Computed values

transition-state theory on rev-vdW-DF2//r²SCAN+rVV10 (no better than guessing on published processes) gives the initial uptake of MoO2Br2 with no inhibitor on bare Mo(110) versus amorphous HfO2 with 6.7 OH per nm² (precursor at 10 Pa) (remark: this method missed its lab check on sticking probabilities; first steps on ideal surfaces, not a film's selectivity; one patch of a glass that a learned potential made; the limits are for a further step that takes 1 s or no time; this approach missed its lab check on selectivity; uptake on Mo(110) may be too high) a lower limit of log10 of the uptake-rate ratio Mo(110)/HfO2 at 550 °C of 0.0 and an upper limit of the log10 uptake-rate ratio Mo(110)/HfO2 at 550 °C of 1.1.